DFT results

Crystal & Symmetry & Case & Theory & Remark & Result \\
\hline
Cd5SSe2Te2 & R3m & -3% biaxial strain in the (0001) plane & Stillinger-Weber (force field) & - & volume per atom 28.3 Å³ per atom \\
Mo1 O9 W2 & Cmmm, #65 & strained +2.25% in shear between [010] and [100] & PBE0@PBE & - & computed E_gap 2.46 eV \\
Bi1 O6 P1 Pb2 & P4/mmm, #123 & - & DFT-PBE & doubtful: it includes the strain energy of another functional's geometry & ΔEf -0.96 eV per atom \\
Zn2PBr & - & sheet & DFT-PBEsol & without LO-TO splitting & maximum zone-center phonon frequency (no LO-TO splitting) 370 1/cm \\